First-principles data

With DFT-PBE, we obtain for AgSbTe2 (R-3m) an average DOS within approximately ±0.2 eV of the Fermi level of 0.263 states/eV per atom and an average v_F of 7.045 10⁵ m/s.
Calculations on the (001) surface of Fe2Co3 (I4/mmm) (7.1 Å film) with DFT-PBEsol yield an average DOS within approximately ±0.2 eV of the Fermi level of 0.732 states/eV per atom, a spin polarization near the Fermi level of -58.76 % and a max. atomic spin moment m_s of 2.653 μB.
Calculations on the (0001) Cu2Al3 surface (P-3m1) (5.0-Å-thick slab) with DFT (LDA) (remark: doubtful) yield an average DOS within approximately ±0.2 eV of the Fermi level of 0.423 states/eV per atom.
With DFT-PBEsol, we obtain for the (10-10) Tl3InGa2C3 surface (P-62m) (16.0-Å-thick slab) an average DOS within approximately ±0.2 eV of the Fermi level of 0.213 states/eV per atom.